Calculated properties

- Co<sub>2</sub>GaIn<sub>2</sub> (space group Immm): r²SCAN occupation n_3d per Co atom 7.9, occupied Co 3d band centre relative to E<sub>F</sub> -2.15 eV, occupation n_5s per In atom 1.1, occupied In 5s band centre relative to E<sub>F</sub> -5.63 eV, occupation n_5p per In atom 2.1, occupied In 5p band centre relative to E<sub>F</sub> -3.77 eV
- CaGe<sub>4</sub>LaPd<sub>2</sub> (space group Amm2): r²SCAN occupation n_4s per Ge atom 1.4, occupied Ge 4s band centre relative to E<sub>F</sub> -8.71 eV, occupation n_4p per Ge atom 2.9, occupied Ge 4p band centre relative to E<sub>F</sub> -3.06 eV
- KNp<sub>3</sub>O<sub>12</sub>Rb<sub>4</sub> (space group I4/mmm): r2SCAN+U occupation n_4p per Rb atom 5.9, VBM-referenced center of mass of the occupied Rb 4p partial DOS -9.01 eV, occupation n_3p per K atom 5.9, VBM-referenced center of mass of the occupied K 3p partial DOS -11.32 eV, occupation n_6d per Np atom 1.7, VBM-referenced center of mass of the occupied Np 6d partial DOS -3.11 eV
- La2NbIr4Si3 (space group P-4m2): r²SCAN occupation n_5d per Ir atom 8.0, occupied Ir 5d band centre relative to E<sub>F</sub> -3.36 eV, occupation n_3p per Si atom 2.8, occupied Si 3p band centre relative to E<sub>F</sub> -4.00 eV
- LaMg<sub>10</sub>Pd<sub>2</sub> (space group Fmmm): r²SCAN occupation n_5d per La atom 3.1, occupied La 5d band centre relative to E<sub>F</sub> -1.27 eV, occupation n_4f per La atom 0.1, occupied La 4f band centre relative to E<sub>F</sub> -1.03 eV, occupation n_4d per Pd atom 9.6, occupied Pd 4d band centre relative to E<sub>F</sub> -3.10 eV
- C<sub>4</sub>H<sub>8</sub>CdO<sub>6</sub> (space group P2<sub>1</sub>/c): r2SCAN+rVV10 occupation n_4d per Cd atom 10, VBM-referenced center of mass of the occupied Cd 4d partial DOS -5.76 eV, occupation n_1s per H atom 0.5, VBM-referenced center of mass of the occupied H 1s partial DOS -5.45 eV, occupation n_2p per C atom 2.5, VBM-referenced center of mass of the occupied C 2p partial DOS -4.87 eV
- CoFe<sub>2</sub>Rh (space group P4/mmm): r²SCAN occupation n_3d per Fe atom 6.5, occupied Fe 3d band centre relative to E<sub>F</sub> -3.86 eV, occupation n_3d per Co atom 7.8, occupied Co 3d band centre relative to E<sub>F</sub> -2.95 eV, occupation n_4d per Rh atom 8.4, occupied Rh 4d band centre relative to E<sub>F</sub> -3.61 eV
- N<sub>4</sub>NbSc<sub>3</sub> (space group Cmmm): r²SCAN occupation n_3d per Sc atom 1.5, occupied Sc 3d band centre relative to E<sub>F</sub> -4.15 eV, occupation n_4d per Nb atom 3.3, occupied Nb 4d band centre relative to E<sub>F</sub> -4.33 eV, occupation n_2p per N atom 4.2, occupied N 2p band centre relative to E<sub>F</sub> -4.61 eV
- Ti6PtTe2 (space group P-62m): r²SCAN occupation n_5p per Te atom 4.3, occupied Te 5p band centre relative to E<sub>F</sub> -5.31 eV
- MgNi4B (space group P6/mmm): r²SCAN occupation n_3d per Ni atom 8.9, occupied Ni 3d band centre relative to E<sub>F</sub> -1.96 eV, occupation n_2p per B atom 2.8, occupied B 2p band centre relative to E<sub>F</sub> -4.72 eV
- B<sub>2</sub>BaO<sub>6</sub>Pb<sub>2</sub> (space group P-3): r2SCAN+rVV10 occupation n_5p per Ba atom 5.9, VBM-referenced center of mass of the occupied Ba 5p partial DOS -10.16 eV, occupation n_6s per Pb atom 1.7, VBM-referenced center of mass of the occupied Pb 6s partial DOS -5.50 eV, occupation n_6p per Pb atom 1.2, VBM-referenced center of mass of the occupied Pb 6p partial DOS -2.64 eV
- PdIBr4 (space group P-1): r2SCAN+rVV10 occupation n_4d per Pd atom 8.7, VBM-referenced center of mass of the occupied Pd 4d partial DOS -3.29 eV, occupation n_5p per I atom 4.8, VBM-referenced center of mass of the occupied I 5p partial DOS -2.23 eV, occupation n_4p per Br atom 5.2, VBM-referenced center of mass of the occupied Br 4p partial DOS -2.75 eV
- Co<sub>2</sub>GaLa (space group Pmma): r²SCAN occupation n_4s per Ga atom 1.3, occupied Ga 4s band centre relative to E<sub>F</sub> -6.54 eV, occupation n_4p per Ga atom 2.3, occupied Ga 4p band centre relative to E<sub>F</sub> -2.32 eV
- Na<sub>2</sub>Si<sub>2</sub>O<sub>5</sub> (sodium disilicate) (space group Pbcn): r²SCAN occupation n_3p per Si atom 0.9, VBM-referenced center of mass of the occupied Si 3p partial DOS -4.39 eV, occupation n_2p per O atom 5.2, VBM-referenced center of mass of the occupied O 2p partial DOS -2.38 eV
- C<sub>7</sub>H<sub>13</sub>Br<sub>3</sub>OTe (space group P-1): r2SCAN+rVV10 occupation n_2p per C atom 3.0, VBM-referenced center of mass of the occupied C 2p partial DOS -4.23 eV, occupation n_1s per H atom 0.7, VBM-referenced center of mass of the occupied H 1s partial DOS -4.64 eV, occupation n_2p per O atom 4.6, VBM-referenced center of mass of the occupied O 2p partial DOS -3.88 eV
- CrFe<sub>2</sub>Mn<sub>3</sub>O<sub>24</sub>P<sub>6</sub> (space group P1): r2SCAN+U occupation n_3p per P atom 1.0, VBM-referenced center of mass of the occupied P 3p partial DOS -6.24 eV, occupation n_2p per O atom 5.1, VBM-referenced center of mass of the occupied O 2p partial DOS -4.09 eV
- C<sub>10</sub>H<sub>9</sub>BrO<sub>3</sub> (space group P2<sub>1</sub>): r2SCAN+rVV10 occupation n_2p per C atom 2.7, VBM-referenced center of mass of the occupied C 2p partial DOS -5.25 eV, occupation n_1s per H atom 0.7, VBM-referenced center of mass of the occupied H 1s partial DOS -5.77 eV, occupation n_2p per O atom 4.4, VBM-referenced center of mass of the occupied O 2p partial DOS -4.53 eV
- Y2MgPd5Zn2 (space group P4/mbm): r²SCAN occupation n_4d per Y atom 2.1, occupied Y 4d band centre relative to E<sub>F</sub> -2.86 eV, occupation n_4d per Pd atom 9.4, occupied Pd 4d band centre relative to E<sub>F</sub> -3.31 eV, occupation n_3d per Zn atom 9.9, occupied Zn 3d band centre relative to E<sub>F</sub> -7.76 eV
- TiSe (titanium monoselenide) (space group P-6m2): r²SCAN occupation n_3d per Ti atom 3.0, occupied Ti 3d band centre relative to E<sub>F</sub> -2.29 eV, occupation n_4p per Se atom 4.5, occupied Se 4p band centre relative to E<sub>F</sub> -4.96 eV
- In<sub>2</sub>Pd<sub>3</sub>SnY<sub>3</sub> (space group Amm2): r²SCAN occupation n_4d per Y atom 2.0, occupied Y 4d band centre relative to E<sub>F</sub> -2.27 eV, occupation n_4d per Pd atom 9.3, occupied Pd 4d band centre relative to E<sub>F</sub> -3.38 eV, occupation n_5s per In atom 1.1, occupied In 5s band centre relative to E<sub>F</sub> -5.82 eV
- Al<sub>2</sub>Co<sub>3</sub>Ir<sub>2</sub>Ti (space group P-4m2): r²SCAN occupation n_3d per Ti atom 2.9, occupied Ti 3d band centre relative to E<sub>F</sub> -3.02 eV, occupation n_3d per Co atom 7.8, occupied Co 3d band centre relative to E<sub>F</sub> -2.61 eV, occupation n_5d per Ir atom 8.1, occupied Ir 5d band centre relative to E<sub>F</sub> -3.73 eV
- La2Rh4InGa3 (space group P-4m2): r²SCAN occupation n_4p per Ga atom 2.0, occupied Ga 4p band centre relative to E<sub>F</sub> -2.83 eV
- BiO<sub>6</sub>TeTi (space group P-31c): r²SCAN occupation n_6s per Bi atom 1.8, VBM-referenced center of mass of the occupied Bi 6s partial DOS -10.11 eV, occupation n_6p per Bi atom 1.2, VBM-referenced center of mass of the occupied Bi 6p partial DOS -5.96 eV, occupation n_3d per Ti atom 2.0, VBM-referenced center of mass of the occupied Ti 3d partial DOS -4.88 eV
- InPd<sub>4</sub>Sn<sub>12</sub> (space group Im-3): r²SCAN occupation n_5s per Sn atom 1.5, occupied Sn 5s band centre relative to E<sub>F</sub> -6.88 eV, occupation n_5p per Sn atom 2.4, occupied Sn 5p band centre relative to E<sub>F</sub> -2.75 eV
- ordered Ba<sub>2.5</sub>Sr<sub>0.5</sub>Zn<sub>2</sub> (space group P4/mmm): r²SCAN occupation n_5p per Ba atom 6.0, occupied Ba 5p band centre relative to E<sub>F</sub> -14.20 eV, occupation n_3d per Zn atom 10, occupied Zn 3d band centre relative to E<sub>F</sub> -7.18 eV
- C<sub>14</sub>H<sub>20</sub>BClFeOSn (space group P-1): r2SCAN+rVV10 occupation n_1s per H atom 0.6, VBM-referenced center of mass of the occupied H 1s partial DOS -6.03 eV, occupation n_2p per B atom 1.4, VBM-referenced center of mass of the occupied B 2p partial DOS -5.04 eV, occupation n_2p per C atom 3.0, VBM-referenced center of mass of the occupied C 2p partial DOS -5.06 eV
- F<sub>6</sub>Ge<sub>2</sub>RbTl (space group C2/c): r²SCAN occupation n_4p per Rb atom 6.0, VBM-referenced center of mass of the occupied Rb 4p partial DOS -9.15 eV, occupation n_6s per Tl atom 1.9, VBM-referenced center of mass of the occupied Tl 6s partial DOS -2.89 eV, occupation n_6p per Tl atom 0.5, VBM-referenced center of mass of the occupied Tl 6p partial DOS -2.92 eV
- In<sub>2</sub>Mg<sub>4</sub>PtRh (space group P-6m2): r²SCAN occupation n_4d per Rh atom 8.8, occupied Rh 4d band centre relative to E<sub>F</sub> -2.11 eV, occupation n_5d per Pt atom 9.3, occupied Pt 5d band centre relative to E<sub>F</sub> -3.48 eV, occupation n_5s per In atom 1.4, occupied In 5s band centre relative to E<sub>F</sub> -5.88 eV
- Ba<sub>3</sub>Bi<sub>2</sub>CdO<sub>9</sub> (space group P-3m1): r²SCAN occupation n_4d per Cd atom 9.9, occupied Cd 4d band centre relative to E<sub>F</sub> -6.22 eV, occupation n_2p per O atom 5.2, occupied O 2p band centre relative to E<sub>F</sub> -1.69 eV
- O<sub>8</sub>P<sub>2</sub>PbSn (space group P2<sub>1</sub>/c): r²SCAN occupation n_5p per Sn atom 0.9, VBM-referenced center of mass of the occupied Sn 5p partial DOS -5.62 eV, occupation n_3p per P atom 1.1, VBM-referenced center of mass of the occupied P 3p partial DOS -4.98 eV, occupation n_2p per O atom 5.0, VBM-referenced center of mass of the occupied O 2p partial DOS -2.71 eV
- FeGe<sub>3</sub>Sc<sub>3</sub> (space group C2/m): r²SCAN occupation n_4p per Ge atom 3.2, occupied Ge 4p band centre relative to E<sub>F</sub> -3.00 eV
- Ir<sub>3</sub>K<sub>2</sub>O<sub>12</sub>Pa (space group C2): r²SCAN occupation n_5d per Ir atom 6.1, occupied Ir 5d band centre relative to E<sub>F</sub> -5.05 eV, occupation n_2p per O atom 4.8, occupied O 2p band centre relative to E<sub>F</sub> -3.56 eV